Simulation summary

HSE06 predicts that a Ge vacancy near the interface of SiO2 on Si0.75Ge0.25(110) strained to Si (8.7 Å into the Si0.75Ge0.25 from interface 1, at a site bonded to 2 Ge + 2 Si) (remark: one site in one model; this method missed its lab check) has an isotropic Si-29 hyperfine coupling of the atom with the most spin (charge state -3) of -533.7 MHz.